First-principles data

| Compound | Symmetry | Method | Density of states at the Fermi energy [per eV per atom] |
|---|---|---|---|
| Cs3Y2ThS6 | C2/m | r²SCAN+rVV10 | 0.32 |